Computed values

BaLiIn$_{3}$ (space group No. 119) by MACE-MPA-0 (machine-learned potential) => formation energy from the elements -0.37 eV per atom
VNi$_{2}$Si$_{2}$ (space group No. 139) by r²SCAN => formation energy from the elements -0.42 eV per atom
Y$_{4}$Rh$_{4}$PbSi$_{3}$ (space group No. 107) by r²SCAN+SOC => formation energy from the elements -0.94 eV per atom
Sc$_{3}$NiAl$_{3}$Si$_{2}$ (space group No. 189) by optB88-vdW (remark: doubtful: it includes the strain energy of another functional's geometry) => formation energy from the elements -0.75 eV per atom
LuAl (space group No. 221) by HSE => formation energy from the elements -0.43 eV per atom
ZrPd$_{2}$In (space group No. 194) by HSE => formation energy from the elements -0.80 eV per atom
SnHgSeTe (space group No. 26) by optB88-vdW => formation energy from the elements -0.17 eV per atom
HfTi$_{2}$S$_{6}$ (space group No. 148) by r²SCAN+D3(BJ) => formation energy from the elements -1.68 eV per atom